Computed values

According to r2SCAN+rVV10, the (100) surface of Ag2CdGeTe2Se2 (space group C2) (ending in half a plane of Ag over Te, from the bulk band edges) has a conduction band minimum below the vacuum level of 4.63 eV. At the hybrid DFT (HSE06) level, orthorhombic perovskite cesium calcium iodide (010) (terminated by I over Ca, from the bulk band edges) shows a conduction band minimum below the vacuum level of 1.67 eV. According to hybrid DFT (HSE06), GeSi2S6 (11-1) (space group C2/c, #15) (terminated by S over S and SiS, from the bulk band edges) has a conduction band minimum below the vacuum level of 3.96 eV. At the hybrid DFT (HSE06) level, LiMg2RuH7 (0001) (space group P6_3/mmc, #194) (terminated by LiH over 3 H, from the bulk band edges) shows a conduction band minimum below the vacuum level of 0.98 eV. According to hybrid DFT (HSE06), the (10-13) surface of InGeSe3 (space group P-31m) (ending in Se over Se, Ge (out of GeSe), Se (out of GeSe), In, Se and Se, from the bulk band edges) has a conduction band minimum below the vacuum level of 4.82 eV. At the DFT (r2SCAN) level, Ba2LaNbO6 (111) (space group C2/m, #12) (terminated by O over O and O, from the bulk band edges) shows a conduction band minimum below the vacuum level of 1.96 eV. According to r2SCAN+U, the (100) surface of Ag3FeV2O8 (space group C2/c) (ending in AgO (out of AgVO2) over VO (out of AgVO2) and O, from the bulk band edges) has a conduction band minimum below the vacuum level of 4.60 eV. At the DFT (r2SCAN) level, Ag2AlBS4 (102) (space group I-4, #82) (terminated by S over Ag2AlBS, from the bulk band edges) shows a conduction band minimum below the vacuum level of 3.54 eV.